DFT results

interstitial H near the interface of amorphous Al2O3 on β-Ga2O3(-201), z = 1.1 Å into a-Al₂O₃ (z = 0 at interface 2), nearest bonded atoms 1 O at q = +1 and 1 Ga at q = -1 / r²SCAN (remark: one site in one model; a metastable level in HSE06; the H stays a proton, with its electrons on the stack's own atoms; the same calculation in HSE06 missed its lab check) / (0/-1) charge transition level above the VBM of β-Ga₂O₃ 1.65 eV